{"compound": "RaSrPd2O6", "space_group": "P3m1", "method": "DFT-HSE06", "volume per atom [A^3/atom]": 15}
{"compound": "MoNi₆Zn", "space_group": "P4/mmm, tetragonal", "method": "DFT (LDA)", "remark": "doubtful: the average over energy may be far from the value at the Fermi level itself, and can even change the other way", "density of states N(E) averaged over approximately EF ± 0.2 eV [states/eV per atom]": 0.423}
{"compound": "Ti₂Li", "space_group": "I4/mmm, tetragonal", "system": "on the lattice of Ti2Ag", "method": "DFT-r2SCAN", "remark": "without LO-TO splitting", "highest optical phonon frequency at Γ [1/cm]": 404}
{"compound": "Hf₂CuGe", "space_group": "P4/mmm, tetragonal", "method": "DFT-PBEsol", "calculated energy gap [eV]": 0.0}
{"compound": "GdKO₂", "space_group": "R-3m, rhombohedral", "method": "SevenNet-0 (machine-learned potential)", "minimum optical phonon frequency ω_min at the Γ point (imaginary modes negative) [1/cm]": -96.54}
{"compound": "HgO2", "space_group": "Pa-3", "method": "DFT-PBEsol", "minimum optical phonon frequency ω_min at the Γ point (imaginary modes negative) [1/cm]": 36.42}
{"compound": "LaSc2S3", "space_group": "P-3m1", "method": "DFT-PBEsol", "volume per atom [A^3/atom]": 19}
{"compound": "ScMnFe4", "space_group": "F-43m", "method": "DFT-r2SCAN", "volume per atom [A^3/atom]": 14}
{"compound": "RuIrGe₂", "space_group": "Pmc2₁, orthorhombic", "method": "DFT-PBEsol", "density of states N(E) averaged over approximately EF ± 0.2 eV [states/eV per atom]": 0.416, "Voigt–Reuss–Hill shear modulus [GPa]": 92.39, "VRH Young's modulus [GPa]": 242.2, "Poisson's ratio (Hill)": 0.311, "speed of sound (longitudinal, polycrystalline) [km/s]": 5.209, "aggregate shear-wave velocity VS [km/s]": 2.731}
{"compound": "Ni2GeO4", "space_group": "Fd-3m", "system": "+2% biaxial strain in the (001) plane", "method": "mTASK", "total magnetic moment per atom [μB per atom]": 0.6}
{"compound": "RbLiHgSe₂", "space_group": "I-4m2, tetragonal", "method": "PET-OMAD-S (machine-learned potential)", "remark": "without LO-TO splitting", "highest optical phonon frequency at Γ [1/cm]": 283}
{"compound": "BaYAgSSe₂", "space_group": "Cmcm, orthorhombic", "method": "optB86b-vdW", "remark": "doubtful: it includes the strain energy of another functional's geometry", "formation energy from the elements [eV atom⁻¹]": -1.7}
{"compound": "Be₄Se₃O", "space_group": "P-43m, cubic", "system": "-2% uniaxial strain along [110]", "method": "DFT (LDA)", "low-frequency dielectric constant": 9}
{"compound": "BaAl₂TiO₆", "space_group": "R-3, rhombohedral", "method": "DFT-PBEsol", "elastic stiffness coefficient c33 [GPa]": 204.5, "elastic stiffness coefficient c44 [GPa]": 23.93, "Poisson's ratio (Hill)": 0.295, "speed of sound (longitudinal, polycrystalline) [km/s]": 6.783, "aggregate shear-wave velocity VS [km/s]": 3.660, "elastic-constant Debye temperature TD [K]": 513.0}
{"compound": "CuSiO₃", "space_group": "Pmma, orthorhombic", "system": "+1.5% uniaxial strain along [010]", "method": "LDA+U", "remark": "not the ground state", "total magnetic moment per atom [μB per atom]": 0.2}
{"compound": "SiBr₄", "space_group": "I-42m, tetragonal", "system": "at 2 GPa", "method": "GW (G₀W₀@PBEsol)", "calculated direct gap Eg,dir [eV]": 6.623}
{"compound": "Sr₂CaSbCl₃", "space_group": "P4/mmm, tetragonal", "method": "PBEsol+D3", "elastic-constant Debye temperature TD [K]": 256.3}
{"compound": "Y₂AuCu", "space_group": "P4/mmm, tetragonal", "method": "DFT-r2SCAN", "formation energy from the elements [eV atom⁻¹]": -0.6}
{"compound": "ZnS", "space_group": "P4₂/mnm, tetragonal", "method": "DFT-r2SCAN", "calculated energy gap [eV]": 2.9, "observed": "ZnS (sphalerite, F-43m): band gap = 3.6 eV (at Γ)"}
{"compound": "NiZrF₆", "space_group": "R-3m, rhombohedral", "system": "on the lattice of PdZrF6", "method": "DFT (LDA)", "highest spin moment of any atom [μB]": 1.706}
{"compound": "CsCaP", "space_group": "P-62m", "method": "TASK", "hole conductivity effective mass (directional harmonic mean) [m_0]": 1.365}
{"compound": "PtAg", "space_group": "Fddd, orthorhombic", "method": "EAM (force field)", "maximum zone-centre phonon frequency ω_max of the modelled cell [1/cm]": 203.7}
{"compound": "Ba₂AuO₂Cl", "space_group": "R-3m, rhombohedral", "system": "+2% biaxial strain in the (11-20) plane, other dimensions held", "method": "DFT-HSE06", "calculated energy gap [eV]": 3.6}
{"compound": "Mg2AgHg3", "space_group": "R-3m", "method": "PET-MAD-S 1.6 (machine-learned potential)", "volume per atom [A^3/atom]": 22}